DFT results

According to perturbation theory (r2SCAN), digallium pentatelluride (Ga2Te5) [Pnnm] has a high-frequency dielectric constant used as input to AMSET of 12.0. At the perturbation theory (r2SCAN) level, AuCuAgY3Te6 [Cm] shows a high-frequency dielectric constant used as input to AMSET of 9.5. At the perturbation theory (r2SCAN) level, Li3PbSb3Te7 [R3] (temperature: 600, bands: hse06, carriers: electrons, doping: 19) shows a high-frequency dielectric constant used as input to AMSET of 23.3. According to perturbation theory (r2SCAN), SnAs2 [Pbam] (temperature: 300, bands: hse06, carriers: electrons, doping: 19) has a high-frequency dielectric constant used as input to AMSET of 14.4. According to perturbation theory (r2SCAN), InY3Te6 [Cmc21] (temperature: 900, bands: hse06, carriers: holes, doping: 19) has a high-frequency dielectric constant used as input to AMSET of 9.2. According to perturbation theory (r2SCAN), MgSb2O4 [P42/mbc] (temperature: 900, bands: hse06, carriers: electrons, doping: 19) has a high-frequency dielectric constant used as input to AMSET of 4.2. According to perturbation theory (r2SCAN), Ag2GeTeSe2 [Cmc21] (temperature: 600, bands: hse06, carriers: holes, doping: 19) has a high-frequency dielectric constant used as input to AMSET of 10.4. According to perturbation theory (r2SCAN), BiSbTe4 [P3m1] (temperature: 600, bands: hse06, carriers: holes, doping: 19) has a high-frequency dielectric constant used as input to AMSET of 24.1.